wurtzite AlN (P63mc), Hf on Al's site next to Li on Al's site, charge +1, spin 1, about Cs symmetry, nucleus: N with 4 Al at 1.87 to 1.90 Å, 2.91 Å from the atom with the most spin, mean of 2 alike by HSE06 → principal component of A(¹⁴N) with the smallest absolute value 0.27 MHz, principal component of A(¹⁴N) with the second-largest magnitude 0.28 MHz, ¹⁴N HFC tensor principal value of greatest magnitude 4.35 MHz, core spin-polarisation contribution to the ¹⁴N Fermi contact term -1.26 MHz
β-Si$_{3}$N$_{4}$, Mg-for-Si substitution neighboring a B-for-Si substitution, charge -2, spin 1/2, about Cs symmetry, nucleus: N with 3 Si at 1.72 to 1.76 Å, 2.87 Å from the atom with the most spin, mean of 2 alike by HSE06 → principal component of A(¹⁴N) with the smallest absolute value 0.74 MHz, principal component of A(¹⁴N) with the second-largest magnitude 0.75 MHz, ¹⁴N HFC tensor principal value of greatest magnitude 9.31 MHz, core spin-polarisation contribution to the ¹⁴N Fermi contact term -2.67 MHz
c-BN, Si-for-B substitution neighboring a Si-for-B substitution, charge +1, spin 1/2, about C2v symmetry, nucleus: N with 4 B at 1.57 to 1.58 Å, 2.93 Å from the atom with the most spin by HSE06 → principal component of A(¹⁴N) with the smallest absolute value 7.76 MHz, principal component of A(¹⁴N) with the second-largest magnitude 7.81 MHz, ¹⁴N HFC tensor principal value of greatest magnitude 10.1 MHz, core spin-polarisation contribution to the ¹⁴N Fermi contact term -0.32 MHz
gallium nitride (GaN), Si-for-Ga substitution neighboring a Li-for-Ga substitution, charge 0, spin 1/2, about Cs symmetry, nucleus: N with 3 Ga at 1.94 Å, with the most spin by HSE06 → principal component of A(¹⁴N) with the smallest absolute value -7.20 MHz, principal component of A(¹⁴N) with the second-largest magnitude -7.20 MHz, ¹⁴N HFC tensor principal value of greatest magnitude 103 MHz, core spin-polarisation contribution to the ¹⁴N Fermi contact term -37.1 MHz